Task: estimate the r²SCAN result for hexagonal Rh₂Ge₃ (P6₃/mmc, hexagonal).
Answer: theoretical density 8.55 g/cm3, energy above the lowest-energy combination of other phases 97 meV/atom, crystal binding energy relative to isolated atoms 4.85 eV per atom and electronic density of states at the Fermi level N(EF) 0.30 per eV per atom

Q: What does r2SCAN+rVV10 give for triclinic Hg₈Cd₁₅PtSe₁₆S₈ (P1, triclinic) (spin-restricted)?
A: The heat of formation is -0.50 eV per atom.

Q: What does r²SCAN give for Sr2VO4Cl (Pbcm)?
A: The calculated direct band gap is 4.17 eV.

Task: estimate the r²SCAN result for the tetragonal Fe₄CoSiB₂(112) surface (I4/mcm, tetragonal).
Answer: work function 4.25 eV

Q: What does r2SCAN+rVV10 give for the rhombohedral Al₃Se₄(0001) surface (R-3m, rhombohedral)?
A: The surface energy σ is 0.14 J/m².

Task: estimate the r²SCAN result for rhombohedral CaNi₄O₈ (R-3m, rhombohedral).
Answer: Wulff shape elongation 1, flatness of the equilibrium crystal habit 1.178, Wulff-shape surface energy Σγ_hkl A_hkl/ΣA_hkl 0.97 J/m² and energy of formation for a particle 5 nanometres in size -1.288 eV per atom

Task: estimate the GGA-PBEsol result for the (021) surface of ScO (Pmmn).
Answer: surface energy σ 1.18 J/m²

Q: What does r²SCAN give for hexagonal Hf₃Ta₂Ge₃ (P6₃/mcm, hexagonal)?
A: The theoretical density is 12.89 g/cm3, the energy above the lowest-energy combination of other phases is 16 meV/atom, the crystal binding energy relative to isolated atoms is 6.51 eV per atom and the electronic density of states at the Fermi level N(EF) is 0.51 per eV per atom.

Task: estimate the r²SCAN result for the wolframite-type scandium niobate(010) surface (P2/c, monoclinic).
Answer: ionization potential 7.33 eV

Task: estimate the r²SCAN result for the (211) surface of AcAu2Cd4 (P42/mnm).
Answer: work function 3.80 eV

Task: estimate the r2SCAN+rVV10 result for Ba3HgIn (Pmc21).
Answer: heat of formation -0.43 eV per atom

Q: What does r2SCAN, against HSE06's band edges give for a Cl interstitial (Clᵢ) in monoclinic Cu₂GeO₃ (Cc, monoclinic)?
A: The acceptor ionization energy is 0.54 eV and the deepest defect transition level, from the nearer of the VBM and CBM is 0.54 eV.

Task: estimate the r²SCAN result for MgPt2Si (Cmcm).
Answer: elastic shear modulus 60 GPa and elastic modulus (E) 159 GPa

Task: estimate the r²SCAN result for LaLu8Y7O16(O2)8 (Cm).
Answer: elastic shear modulus 65 GPa and elastic modulus (E) 172 GPa

Q: What does r²SCAN give for Fe4Zn (I4/m)?
A: The magnetic moment is 2.13 μB per atom.

Task: estimate the the study of adsorption in HSE06 (starting from r2SCAN+rVV10's structures) result for the (110) surface of Cu3NbTe2Se2 (Cmm2).
Answer: Ead of C using HSE06 4.86 eV

Q: What does r²SCAN give for the layered perovskite Sr₂MoO₄(101) surface (I4/mmm, tetragonal)?
A: The work function is 2.60 eV.

Task: estimate the HSE result for orthorhombic ZnPt₃O₆ (Cmmm, orthorhombic).
Answer: calculated E_gap 1.23 eV

Task: estimate the the study of a defect (r2SCAN+rVV10, against HSE06's band edges, with one trapped carrier's self-interaction removed) result for Sb replacing Te (SbTe) in tetragonal ordered Mg₀.₅Cd₀.₅Te (P-4m2, tetragonal).
Answer: defect formation energy for a midgap Fermi level, minimized over the allowed atomic chemical potentials 0.94 eV

Q: What does r²SCAN give for triclinic Sc₇IrMo₁₂O₄₈ (P1, triclinic)?
A: The theoretical density is 3.30 g/cm3, the energy above the lowest-energy combination of other phases is 7 meV/atom and the crystal binding energy relative to isolated atoms is 6.06 eV per atom.

Task: estimate the r²SCAN result for Zr4C3O (Cmmm).
Answer: heat of formation -1.53 eV per atom

Task: estimate the r²SCAN result for the (131) surface of Tb3GaS2 (C2/m).
Answer: surface energy σ 0.77 J/m²

Q: What does r²SCAN give for tetragonal SrNi₄Sn₂ (I4/mcm, tetragonal)?
A: The elastic shear modulus is 39 GPa and the elastic modulus (E) is 105 GPa.

Task: estimate the r2SCAN+U result for monoclinic Fe₇Si₄O₁₆ (P2₁/c, monoclinic).
Answer: calculated E_gap 1.22 eV

Task: estimate the the study of adsorption in HSE06 (starting from r2SCAN's structures) result for the tetragonal Ag₂CdO₄(001) surface (I4₁/amd, tetragonal).
Answer: Ead of H using HSE06 -1.68 eV

Task: estimate the r2SCAN+rVV10 result for rhombohedral Sc₈N₅ (R-3m, rhombohedral).
Answer: calculated E_gap 0.00 eV

Q: What does r2SCAN+rVV10 give for the monoclinic Bi₃TeSe₆(10-1) surface (P2₁/m, monoclinic)?
A: The surface energy σ is 0.33 J/m².

Q: What does G0W0@r2SCAN give for cubic ordered Mg₀.₇₅Zn₀.₂₅S (P-43m, cubic)?
A: The calculated smallest vertical QP gap minus fundamental QP gap (G₀W₀ without e–h interaction) is 0.00 eV.

Task: estimate the r2SCAN+rVV10 result for rhombohedral CsSmSe₂ (R-3m, rhombohedral).
Answer: theoretical density 5.52 g/cm3 and energy above the lowest-energy combination of other phases -95 meV/atom

Task: estimate the r2SCAN+rVV10 result for monoclinic Sr₃In₈Sn₃ (Cm, monoclinic).
Answer: elastic shear modulus 11 GPa and elastic modulus (E) 30 GPa

Task: estimate the r²SCAN result for ErPd2Ge (Pnma).
Answer: compression modulus 132 GPa

Task: estimate the r2SCAN+rVV10 result for LaSiTe3 (R-3).
Answer: calculated E_gap 1.33 eV